{"compound": "B2 ScMg", "space_group": "Pm3̄m, cubic", "system": "+1% uniaxial strain along [110]", "method": "DFT (r2SCAN)", "electronic density of states near the Fermi level (within about 0.2 eV) [states/eV per atom]": 1.074, "mean magnitude of the group velocity on the Fermi surface [10⁵ m/s]": 3.557, "E(ε) − E(0) [meV/atom]": 0.506, "σ (uniaxial, tension positive) [GPa]": 0.749}
{"compound": "trigonal TaW₃S₇Se", "space_group": "P3m1, trigonal", "system": "on the lattice of W3VS7Se", "method": "PBE+D3(BJ)", "electronic density of states near the Fermi level (within about 0.4 eV) [states/eV per atom]": 0.182}